{"formula": "hexagonal InGaSe3", "sg": "P6_3/mmc", "xc": "DFT-PBEsol", "formation energy [eV/atom]": -0.4}
{"formula": "tetragonal RbMg4P2As", "sg": "P4/mmm", "xc": "DFT-r2SCAN", "formation energy [eV/atom]": -0.8}
{"formula": "cubic V6ZnSb", "sg": "Pm-3", "xc": "r²SCAN+SOC", "formation energy [eV/atom]": -0.1}
{"formula": "monoclinic Na2HgGeSSe3", "sg": "Cm", "xc": "TM", "remark": "doubtful: it includes the strain energy of another functional's geometry", "formation energy [eV/atom]": -0.6}
{"formula": "TiIrAuCu", "sg": "Pmmm", "xc": "SOGGA11", "formation energy [eV/atom]": -0.4}
{"formula": "orthorhombic Mg2ZnS2Se", "sg": "Cmc2_1", "xc": "DFT (LDA)", "formation energy [eV/atom]": -1.2}
{"formula": "tetragonal Mg4IrCu", "sg": "I422", "xc": "DFT-r2SCAN", "formation energy [eV/atom]": -0.3}
{"formula": "tetragonal Ag2ZnGa", "sg": "I-4m2", "xc": "DFT-HSE06", "remark": "doubtful: it includes the strain energy of another functional's geometry", "formation energy [eV/atom]": 0.0}
{"formula": "LaScNi4In2", "sg": "P-6m2", "xc": "DFT-HSE06", "formation energy [eV/atom]": -0.4}
{"formula": "In3NbO4", "sg": "Imm2", "xc": "DFT-r2SCAN", "formation energy [eV/atom]": -1.7}
{"formula": "rhombohedral CaPtBr6", "sg": "R-3", "xc": "vdW-DF-cx", "remark": "doubtful: it includes the strain energy of another functional's geometry", "formation energy [eV/atom]": -1.1}
{"formula": "cubic LaAl", "sg": "Pm-3m", "xc": "DFT-r2SCAN", "formation energy [eV/atom]": -0.4}
{"formula": "tetragonal SnSi4C5", "sg": "I-4m2", "xc": "optB88-vdW", "remark": "doubtful: it includes the strain energy of another functional's geometry", "formation energy [eV/atom]": 0.0}
{"formula": "Ba2Ag3P", "sg": "Pmm2", "xc": "DFT-PBEsol", "formation energy [eV/atom]": -0.5}
{"formula": "TiPdZn2", "sg": "Pmmn", "xc": "MACE-MPA-0 (machine-learned potential)", "formation energy [eV/atom]": -0.4}
{"formula": "BaPt2In2", "sg": "I4/mmm", "xc": "SevenNet-0 (machine-learned potential)", "formation energy [eV/atom]": -0.7}
{"formula": "trigonal MoSi4C5", "sg": "P3m1", "xc": "DFT-r2SCAN", "formation energy [eV/atom]": -0.1}
{"formula": "V3S2", "sg": "I4/mmm", "xc": "vdW-DF2", "formation energy [eV/atom]": -0.7}
{"formula": "monoclinic ZnInGaTe2Se2", "sg": "C2", "xc": "rSCAN", "remark": "doubtful: it includes the strain energy of another functional's geometry", "formation energy [eV/atom]": -0.6}
{"formula": "monoclinic AlGa", "sg": "Cm", "xc": "PET-OMAD-S (machine-learned potential)", "formation energy [eV/atom]": 0.1}
{"formula": "rhombohedral La2NiSn", "sg": "R3m", "xc": "DFT (LDA)", "formation energy [eV/atom]": -0.5}
{"formula": "rhombohedral Y2VCu3", "sg": "R-3m", "xc": "PET-OMat-S (machine-learned potential)", "formation energy [eV/atom]": 0.0}
{"formula": "tetragonal Y6Ru4AgAu", "sg": "I4/mmm", "xc": "DFT-r2SCAN", "formation energy [eV/atom]": -0.5}
{"formula": "tetragonal Sr2MgZn", "sg": "P4mm", "xc": "rVV10", "remark": "doubtful: it relaxed to a cell whose proportions differ from the given one's by over 8%", "formation energy [eV/atom]": -0.1}